Q: What does DFT (r2SCAN) give for neutral In on the Ta site in tetragonal TaNi6In in P4/mmm, no. 123 (32-atom cell)?
A: The density of electronic states g(E) within roughly 0.4 eV on either side of the Fermi level is 0.726 states/eV per atom.

Task: estimate the MACE-MPA-0 (machine-learned potential) result for tetragonal ScZr2Ni2 in P4/mbm, no. 127.
Answer: stiffness matrix element C11 103.1 GPa, stiffness matrix element C12 108.8 GPa, stiffness matrix element C13 84.93 GPa, stiffness matrix element C33 128.8 GPa and stiffness matrix element C44 29.14 GPa

Q: What does DFT (r2SCAN) give for a neutral missing Co atom in rhombohedral CoAgCu3 in R3m, no. 160 (35-atom cell)?
A: The density of electronic states g(E) within roughly 0.4 eV on either side of the Fermi level is 0.403 states/eV per atom, the spin polarisation near the Fermi level is -30.52 %, the total spin magnetic moment of the cell is 11.34 μ_B and the maximum local spin moment is 1.973 μ_B.

Task: estimate the RS-DDH result for a Cs substitutional on Rb in monoclinic RbPO3 in P2_1/c, no. 14 (1 in 8).
Answer: calculated largest energy gap near the Fermi level 9.405 eV and calculated energy of the lowest unoccupied state relative to the highest occupied state 9.405 eV